Calculated properties

C26H18Cl2N2Pd in P-1 by r2SCAN+rVV10 → volume 11 Å³ per atom
FeNiPd in I4mm by DFT-r2SCAN → formation energy -0.1 eV per atom
Ba3Pd4Ag2 in C2/m by DFT-r2SCAN → interband ε2 (0.5 eV) 45, interband ε2 (0.75 eV) 23, interband ε2 (1 eV) 16, interband ε2 (1.25 eV) 14, interband ε2 (1.5 eV) 15, interband ε2 (2 eV) 12
BaPdZnSn2 in P4/nmm by DFT-r2SCAN → formation energy -0.6 eV per atom
Sr4BiO6 in R-3c by DFT-r2SCAN → bulk modulus 82 GPa
Sr2La6Cu3TiO16 in Cmmm by r2SCAN shifted to the HSE06 gap → refractive index at long wavelengths 2.11, electronic permittivity 4.44, refractive index at 589 nm 2.17, birefringence at long wavelengths 0.131, birefringence at 589 nm 0.183, Abbe number 21
C6H13N15O5 in P-1 by r2SCAN+rVV10 shifted to the HSE06 gap → onset of direct absorption at 1 per μm 3.94 eV, theoretical onset above band gap 0.03 eV, onset of direct absorption at 10 per μm 3.94 eV, direct absorption at 589 nm 0.00 per μm, efficiency of an ideal solar cell 0.5 μm thick by direct absorption 0.0 %
Hf2Ni2Rh4B in I4/mmm by DFT-r2SCAN → mean interband ε2 from 800 to 2500 nm 22